DFT results

ReAlPb (I4mm, No. 107) | LDA | V/N 17.3 Å^3/atom
tetragonal perovskite PbTiO₃, (110) in-plane biaxial strain of -1% | r²SCAN | computed direct gap Eg,dir 3.076 eV
infinite-layer SrCuO₂ (P4/mmm, No. 123), +1.6% biaxial strain in (001), no Poisson relaxation | LDA (VWN) | density of states within about 0.2 eV of the Fermi energy 0.192 states/eV per atom | mean magnitude of the group velocity on the Fermi surface 6.434 10⁵ m/s
ZnLaSn (I4/mmm, No. 139) | AM05 (remark: doubtful: the average over energy may be far from the value at the Fermi level itself, and can even change the other way) | density of states within about 0.2 eV of the Fermi energy 0.489 states/eV per atom
Li₅Pd (P6̄2m, No. 189) | LDA | V/N 14.9 Å^3/atom
altaite (PbTe) | N12 (remark: doubtful) | average electronic part of the relative permittivity 27.51 | directionally averaged long-wavelength refractive index 5.245 [observed: electronic permittivity = 32.8 (NaCl type, 300 K), refractive index = 5.5 (infrared)]
AgCd₂BO₄ (I4̄2m, No. 121) | PBEsol | K0 136 GPa
CdPb4SSe4 (I-4m2) | PBEsol | V/N 35.7 Å^3/atom
Nb₂GaC MAX phase (P6₃/mmc, No. 194), +1.5% biaxial strain in (0001), no Poisson relaxation | r²SCAN (remark: without LO-TO splitting) | highest optical phonon frequency at Γ 610 cm^-1
SrZn₅ (F4̄3m, No. 216) | HSE06 | computed band-gap energy 0.00 eV
La₃As₂P (P3̄m1, No. 164) | optB88-vdW | density of states within about 0.2 eV of the Fermi energy 0.100 states/eV per atom
TiIrBi (F4̄3m, No. 216), at 2 gigapascals | HISS (remark: without LO-TO splitting) | highest optical phonon frequency at Γ 222 cm^-1
AuAl (P4/nmm) | SG4 | density of states within about 0.4 eV of the Fermi energy 0.277 states/eV per atom
Sr₃Bi₂S₄Te₂ (R3̄m, No. 166) | rVV10 | E_form -1.43 eV/atom
InGa₂Sb₃ (C2/m, No. 12) | r2SCAN+D4 | E_form -0.11 eV/atom
CaPdBr₅ (C2/c, No. 15) | SevenNet-0 (machine-learned potential) | lowest Γ-point phonon frequency excluding acoustic modes (imaginary reported as negative) -107.7 cm^-1
YZr₃ (Pmm2, No. 25) | r2SCAN+D3(BJ) | V/N 24.9 Å^3/atom
SnNbAsO₆ (P312, No. 149) | SOGGA | me* 0.90 mₑ
Mg₃CdTeS₃ (R3m, No. 160) | r²SCAN | cell length a 8.369 Å | length of lattice vector c 10.18 Å | ρ_calc 3.300 g/cm^3 | average distance from each atom to its closest neighbor 2.523 Å | shortest Mg–X distance (X in the first shell) 2.481 Å | distance from Mg to its farthest first-shell neighbor 2.715 Å
NbZrTa2Si2 (Fmm2) | HSE06 | computed band-gap energy 0.00 eV
Ba₅In (P4/mmm, No. 123), (100) in-plane biaxial strain of -2.4% | AM05 | density of states within about 0.2 eV of the Fermi energy 1.502 states/eV per atom
GaAs (P4₂/mnm, No. 136) | GFN1-xTB (tight binding) | largest normal-mode wavenumber at the simulation cell's Brillouin-zone center 227.9 cm^-1
wurtzite ZnTe, +1.5% [0001] uniaxial strain | PBEsol | ΔE vs. the undeformed cell 1.361 meV per atom | σ (uniaxial, tension positive) 1.305 GPa
Au₂AgPdIn₂ (P4̄m2, No. 115) | r²SCAN | V/N 21.3 Å^3/atom
Li₂TlPO₄ (I4̄2m, No. 121), -1.5% [100] uniaxial strain, lateral dimensions fixed | PBEsol | lowest Γ-point phonon frequency excluding acoustic modes (imaginary reported as negative) 66.54 cm^-1
CrMoIr₈ (P4/m, No. 83) | r2SCAN+rVV10 | magnetization M 0.21 μB/atom
Ir₂Si (Fm3̄m, No. 225) | PBEsol+SOC | computed band-gap energy 0.00 eV
ordered InP₀.₈₇₅As₀.₁₂₅ (R3m, No. 160) | PBEsol | E_form -0.20 eV/atom
ZrPt₃Si₂ (P6/mmm, No. 191) | BEEF-vdW (remark: without LO-TO splitting) | highest optical phonon frequency at Γ 408 cm^-1
Sc2CoAl8 (P4/mmm) | OFR2 | E_form -0.49 eV/atom
YScAlN₃ (P3m1, No. 156), +2.4% [11̄00] uniaxial strain | r²SCAN | cell length a 3.244 Å | length of lattice vector c 7.742 Å | ρ_calc 4.858 g/cm^3 | average distance from each atom to its closest neighbor 2.204 Å | shortest N–X distance (X in the first shell) 2.124 Å | distance from N to its farthest first-shell neighbor 2.381 Å
MgZrAg (P4/nmm) | PBEsol | V/N 19.9 Å^3/atom